2H-LaBr2 (space group P63/mmc), sheet, 4 layers by PBE+D3(BJ) → electron work function 4.05 eV
orthorhombic TaW6(0 1 0) (space group Fmmm, No. 69), 9.0-Å-thick slab by r2SCAN meta-GGA → electron work function 4.86 eV
InCu2Sb (space group P-6m2), (11-20) surface, 10.5 Å film by r2SCAN+rVV10 → electron work function 4.64 eV
monoclinic TaNbAsP(0 1 0) (space group Pc, No. 7), 4.8-Å-thick slab by r2SCAN meta-GGA → electron work function 4.64 eV